{"compound": "ThOHCl", "space_group": "R-3m", "system": "freestanding sheet, layer count 3", "method": "rVV10", "hole mass (harmonic mean over directions) [m_e]": 2.557}